Calculated properties

Formula  Space group  Theory  Bulk modulus [GPa]
Al2NP  R3m  PET-MAD-S 1.6 (machine-learned potential)  122